LiGaI4 in I-4, neutral Ga vacancy, 48-atom cell / PBEsol / total magnetic moment per cell 1 μ_B / maximum site-projected spin moment 0.315 μ_B
AgCo2Ir in R-3m, (11-20) facet, 6.6 Å slab / PET-OMat-S (machine-learned potential) / surface energy σ 1.8 J/m2
CuNi4Se8 in F-43m, (0 0 1) facet, 14.8 Å slab / HSE12 (remark: doubtful) / work function Φ 5.6 eV
Y3Se2 in R-3c, (10-11) surface, 8.5 Å film / HISS / near-Fermi-level density of states (DOS, window half-width ≈ 0.2 eV) 0.625 states/eV per atom